DFT results

A neutral native silicon interstitial (Siᵢ) in CdZnSi₂O₆ (R3, No. 146) (vs. pure elements, 40 atoms/cell) was studied in r2SCAN (remark: doubtful: it includes the strain energy of another functional's geometry), where its defect formation energy equals 6.70 eV.

Within PET-OMat-S (machine-learned potential), a neutral vacant tellurium site (Vac_Te) (site 2 of 2) in Zn₄SSeTe₂ (P3m1, No. 156) (vs. pure elements, 32 atoms/cell) is found to have a defect formation energy of 2.70 eV.

Within MACE-MPA-0+D3(BJ) (machine-learned potential), a neutral interstitial hydrogen atom (Hᵢ) in 2H epsilon-GaSe (32-atom host supercell, Se-rich regime) is found to have a defect formation energy of 0.92 eV.

Within PBE, a neutral vacant nitrogen site (Vac_N) (site 1 of 2) in beta-Si₃N₄ (P6₃/m, No. 176) (28-atom host supercell, Si-rich regime) is found to have a defect formation energy of 3.65 eV.

A neutral native silver interstitial (Agᵢ) in AgBiS₂ (R-3m, No. 166) (vs. pure elements, 28 atoms/cell) was studied in r2SCAN+rVV10 (remark: doubtful: it includes the strain energy of another functional's geometry), where its defect formation energy equals 2.44 eV.

Within PET-OMat-S (machine-learned potential), a neutral native iodine interstitial (Iᵢ) in FeI₃ (P-31m, No. 162) (24-atom host supercell, Fe-rich regime) (remark: doubtful: it includes the strain energy of another functional's geometry) is found to have a defect formation energy of 1.91 eV.

Within PBE, a neutral native germanium interstitial (Geᵢ) in SnSi₅Ge₆ (Pm, No. 6) (vs. pure elements, 24 atoms/cell) (remark: doubtful) is found to have a defect formation energy of 3.10 eV.

Within PET-OMat-S (machine-learned potential), a neutral vacant nitrogen site (Vac_N) (next to 2 Hf and 4 Ti) in ordered Hf₀.₅Ti₀.₅N (Pmmn, No. 59) (vs. pure elements, 32 atoms/cell) is found to have a defect formation energy of 3.26 eV.

Within PBEsol, a neutral vacant aluminum site (Vac_Al) (site 3 of 6) in TaNb₂MoAl₁₂ (Pmmm, No. 47) (vs. pure elements, 32 atoms/cell) is found to have a defect formation energy of 1.89 eV.

A neutral Ni vacancy in Ni2MnSi (Fm-3m) (32-atom cell, from the pure elements) was studied in PET-OMat-S (machine-learned potential), where its defect formation energy equals 0.87 eV.

Within WC, a neutral vacant cadmium site (Vac_Cd) (next to 2 S and 2 Se) in Cd₃S₂Se (Imm2, No. 44) (vs. pure elements, 30 atoms/cell) (remark: doubtful: it includes the strain energy of another functional's geometry) is found to have a defect formation energy of 3.47 eV.

Within PBE, a neutral native zirconium interstitial (Zrᵢ) in ordered Hf₀.₅Zr₀.₅O₂ (P-4m2, No. 115) (vs. pure elements, 24 atoms/cell) (remark: doubtful: it includes the strain energy of another functional's geometry) is found to have a defect formation energy of 4.44 eV.

Neutral antisite molybdenum on the tungsten sublattice (Mo_W) in WMoP₂Cl₂ (P3m1, No. 156) (referenced to the elemental phases, 24 atoms per supercell, biaxial ε∥ = +2.25% in (0001)) was studied in rev-vdW-DF2 (remark: doubtful: it includes the strain energy of another functional's geometry), where its defect formation energy equals -0.43 eV.

A neutral vacant zinc site (Vac_Zn) (next to 1 S and 3 Se) in ordered ZnS₀.₅Se₀.₅ (P3m1, No. 156) (vs. pure elements, 36 atoms/cell) was studied in PBE (remark: doubtful: it includes the strain energy of another functional's geometry), where its defect formation energy equals 2.87 eV.

Within PBE, a neutral Bi vacancy (next to 2 Se and 4 Te) in Bi2Sb2Te5Se (P1) (30-atom cell, from the pure elements) is found to have a defect formation energy of 1.93 eV.

Within PBEsol, a neutral vacant tantalum site (Vac_Ta) in Ta₆CN₂ (P312, No. 149) (vs. pure elements, 27 atoms/cell) is found to have a defect formation energy of 3.86 eV.